VAl (Cmmm) by DFT (r2SCAN) -> density of states within about 0.2 eV of the Fermi level 0.561 states/eV per atom, mean Fermi velocity 3.878 10⁵ m/s, Drude plasma energy (mean over directions) 4.642 eV, resistivity times mean free path, ρλ (mean over directions) 11.82 10⁻¹⁶ Ω m²
Ta3Cr (P4/mmm), fixed Ta3W cell by LDA (VWN) -> density of states within about 0.2 eV of the Fermi level 1.406 states/eV per atom, mean Fermi velocity 4.317 10⁵ m/s, largest spin moment on one atom 0.000 μB
AgAl3 (P4/nmm) by r2SCAN-L (remark: doubtful: the k-mesh, or the interpolation on it, may be too coarse) -> density of states within about 0.2 eV of the Fermi level 0.308 states/eV per atom
GeMoCSn (P-4m2) by hybrid DFT (HSE06) -> density of states within about 0.2 eV of the Fermi level 0.342 states/eV per atom
HgSnS2 (R-3m) by HISS -> density of states within about 0.2 eV of the Fermi level 0.042 states/eV per atom
Hg2PdCu3 (P-3m1) by hybrid DFT (HSE06) -> density of states within about 0.2 eV of the Fermi level 0.245 states/eV per atom
TiIrSi2 (Pmc21) by DFT (r2SCAN) -> density of states within about 0.2 eV of the Fermi level 0.559 states/eV per atom
VZrCrRu (P4mm), fixed TaZrCrRu cell by DFT (r2SCAN) (remark: doubtful) -> density of states within about 0.2 eV of the Fermi level 0.822 states/eV per atom, mean Fermi velocity 2.778 10⁵ m/s, spin polarisation near the Fermi level -72.21 %, largest spin moment on one atom 2.327 μB
AlTiTa (P4/nmm) by TPSS -> density of states within about 0.2 eV of the Fermi level 0.998 states/eV per atom
In4NAs3 (Amm2), biaxially strained by -1.5% in the (001) plane by MS2 -> density of states within about 0.2 eV of the Fermi level 0.139 states/eV per atom
Hf3VCN2 (I4mm) by hybrid DFT (HSE06) -> density of states within about 0.2 eV of the Fermi level 0.349 states/eV per atom
InSb2 (P-3m1) by OFR2 -> density of states within about 0.2 eV of the Fermi level 0.547 states/eV per atom, mean Fermi velocity 9.776 10⁵ m/s